Simulation summary

| formula | space group | case | method | result |
|---|---|---|---|---|
| (110) intermetallic PaScTc<sub>2</sub> surface | Fm-3m, No. 225 | - | r2SCAN+rVV10 | work function 3.97 eV |
| Zr10In3Sb3 | Fmm2 | (100) surface | DFT (r2SCAN) | surface energy 1.50 J/m² |